DFT results

r2SCAN+D3(BJ) run on Pt₂SnSe₆ [P3̄m1], (0001) in-plane biaxial strain of +1% finished: a-axis lattice constant = 3.795 Å, c lattice constant = 16.47 Å, density = 7.946 g/cc, mean nearest-neighbour distance = 2.587 Å, shortest Se–X distance (X in the first shell) = 2.524 Å, maximum distance from Se to its first-shell neighbors = 2.706 Å
r2SCAN run on VWNb₂O₈ [Cmm2] finished: a-axis lattice constant = 6.718 Å, b-axis lattice constant = 6.848 Å, c lattice constant = 5.873 Å, density = 6.744 g/cc, mean nearest-neighbour distance = 1.968 Å, shortest W–X distance (X in the first shell) = 1.946 Å
PBE+U run on MnTeO₃F [P2₁/c] finished: a-axis lattice constant = 5.118 Å, b-axis lattice constant = 5.388 Å, c lattice constant = 12.63 Å, lattice parameter β (conventional cell) = 105.9 deg
PBE+D3(BJ) run on AgF2 [P21/c] finished: a-axis lattice constant = 3.745 Å, b-axis lattice constant = 5.177 Å, c lattice constant = 5.874 Å, density = 5.261 g/cc, mean nearest-neighbour distance = 2.092 Å, lattice parameter β (conventional cell) = 126.1 deg; vs measured: AgF2 (Pbca): density = 5.942 g/cm³ (293 K)
PBEsol run on CsKGe2Cl6 [P4/mmm] finished: a-axis lattice constant = 5.167 Å, c lattice constant = 10.35 Å, density = 3.185 g/cc, mean nearest-neighbour distance = 2.788 Å, shortest Ge–X distance (X in the first shell) = 2.558 Å, maximum distance from Ge to its first-shell neighbors = 2.617 Å
PBE run on MnPO4 [Cmcm], +1% biaxial strain in the (001) plane finished: a-axis lattice constant = 5.341 Å, b-axis lattice constant = 7.882 Å, c lattice constant = 6.467 Å, density = 3.657 g/cc, mean nearest-neighbour distance = 1.607 Å, shortest P–X distance (X in the first shell) = 1.541 Å; vs measured: unstrained MnPO4 (purpurite, Pnma): density = 3.4 g/cm³
LDA run on HgCdSSe [P3m1], (0001) in-plane biaxial strain of -1% finished: a-axis lattice constant = 4.140 Å, c lattice constant = 6.915 Å, density = 6.862 g/cc, mean nearest-neighbour distance = 2.530 Å, shortest Se–X distance (X in the first shell) = 2.600 Å, maximum distance from Se to its first-shell neighbors = 2.610 Å
PBEsol run on HfTi2NbSi8 [Amm2] finished: a-axis lattice constant = 7.181 Å, b-axis lattice constant = 3.548 Å, c lattice constant = 13.73 Å, density = 5.617 g/cc, mean nearest-neighbour distance = 2.509 Å, shortest Hf–X distance (X in the first shell) = 2.653 Å
PBEsol run on WIrO₄ [Cmmm], at p = 5 GPa finished: a-axis lattice constant = 6.484 Å, b-axis lattice constant = 6.631 Å, c lattice constant = 2.990 Å, density = 11.37 g/cc, mean nearest-neighbour distance = 1.951 Å, Ir-site bond length averaged over the 6 nearest neighbours = 1.993 Å
PBEsol run on SnO (tin(II) oxide), two-dimensional structure, uniaxial strain of +2% in the sheet plane, transverse to the shortest primitive vector finished: a-axis lattice constant = 3.338 Å, mean nearest-neighbour distance = 2.129 Å, thickness t measured between outermost atomic centres = 2.663 Å, shortest Sn–X distance (X in the first shell) = 2.129 Å, maximum distance from Sn to its first-shell neighbors = 2.159 Å, lateral strain ε_lat (in-plane) = -0.300 %
PBEsol run on FeSeS [Pmn2₁], (100) in-plane biaxial strain of +1.2% finished: a-axis lattice constant = 3.431 Å, b-axis lattice constant = 4.619 Å, c lattice constant = 5.595 Å, density = 6.249 g/cc, mean nearest-neighbour distance = 2.273 Å, shortest S–X distance (X in the first shell) = 2.244 Å
PBE run on rutile zinc(II) fluoride [P4₂/mnm], -3% [001] uniaxial strain finished: a-axis lattice constant = 4.855 Å, c lattice constant = 3.084 Å, density = 4.723 g/cc, mean nearest-neighbour distance = 2.049 Å, shortest F–X distance (X in the first shell) = 2.049 Å, maximum distance from F to its first-shell neighbors = 2.084 Å; vs measured: unstrained ZnF2 (rutile, P42/mnm): a = 4.72, c = 3.14 Å; unstrained ZnF2 (tetragonal, P42/mnm): density = 4.9 g/cm³
LDA run on Al₄InAs₄Sb [Imm2], -2.4% [100] uniaxial strain finished: a-axis lattice constant = 4.017 Å, b-axis lattice constant = 4.118 Å, c lattice constant = 29.42 Å, density = 4.396 g/cc, mean nearest-neighbour distance = 2.480 Å, shortest Al–X distance (X in the first shell) = 2.442 Å
PBE+U run on V₂ZnSr₆O₁₂ [C2/m] finished: a-axis lattice constant = 16.65 Å, b-axis lattice constant = 5.542 Å, c lattice constant = 6.892 Å, lattice parameter β (conventional cell) = 113.7 deg
PBEsol run on ZrHf₃O₈ [P4̄2m], (001) in-plane biaxial strain of -1.2% finished: a-axis lattice constant = 4.975 Å, c lattice constant = 5.171 Å, density = 9.791 g/cc, mean nearest-neighbour distance = 2.046 Å, shortest Zr–X distance (X in the first shell) = 2.068 Å, maximum distance from Zr to its first-shell neighbors = 2.068 Å
PBE+D3(BJ) run on SnZrS₃Se [P3m1], at p = 6 GPa finished: a-axis lattice constant = 3.585 Å, c lattice constant = 10.98 Å, density = 5.230 g/cc, mean nearest-neighbour distance = 2.551 Å, shortest Se–X distance (X in the first shell) = 2.655 Å, maximum distance from Se to its first-shell neighbors = 2.655 Å